Computed values

Within r2SCAN+rVV10, Cl₆InNpRb in P4₂nm, no. 102 is found to have a net magnetization of 0.3 μ_B/atom. Within r2SCAN, Al₂La₅Sn in I4/mcm, no. 140 is found to have a Vzz(Sn) of -4.53 ×10²¹ V/m² and an EFG asymmetry (Sn) of 0.00. Within r2SCAN, Cu2SeS in P-4m2 is found to have a theoretical energy band gap of 0.0 eV. BeKLuSe₃ in Cmcm, no. 63 was studied in r2SCAN+rVV10, where its mean net atomic charge of K from Bader analysis equals 0.82 e, its mean net atomic charge of Lu from Bader analysis equals 1.91 e, its mean net atomic charge of Be from Bader analysis equals 1.62 e and its mean net atomic charge of Se from Bader analysis equals -1.45 e. Within r2SCAN+rVV10, C18H15N3O in P21 is found to have an occupation n_2p per N atom of 3.1 and a VBM-referenced center of mass of the occupied N 2p partial DOS of -4.95 eV. Mo₅Nb₆Si in Immm, no. 71 was studied in r2SCAN, where its average volume per atom equals 17 Å^3/atom. La₄Te₅Y in I4/m, no. 87 was studied in r2SCAN+rVV10, where its mean net atomic charge of La from Bader analysis equals 1.47 e, its mean net atomic charge of Y from Bader analysis equals 1.69 e and its mean net atomic charge of Te from Bader analysis equals -1.51 e. Within r2SCAN+rVV10, SrGa2Te4 in Cccm is found to have a mean net atomic charge of Sr from Bader analysis of 1.51 e, a mean net atomic charge of Ga from Bader analysis of 0.71 e and a mean net atomic charge of Te from Bader analysis of -0.73 e.